First-principles data

- short-circuited SrVO₃(001)/HfO₂(001)/SrVO₃(001) capacitor with a polar Pca2_1 film and VO₂-terminated electrodes, 8 cation planes thick, cubic perovskite SrVO3 strained to fit the film, abrupt single-domain model, polarization counted from cubic fluorite, at the interface that the polarization points toward: r2SCAN+rVV10 (remark: not checked against measurements; the electrode is strained by up to 7.2%; an electrode reconstructed) number of contacts from film O to electrode V, normalized by interface area 7.6 per nm², minimum distance between O in the film and V in the electrode 1.99 Å, average O(film)–V(electrode) bond length 2.00 Å, number of contacts from film Hf to electrode O, normalized by interface area 22.9 per nm², minimum distance between Hf in the film and O in the electrode 2.24 Å, mean contact distance d(Hf_film–O_electrode) 2.38 Å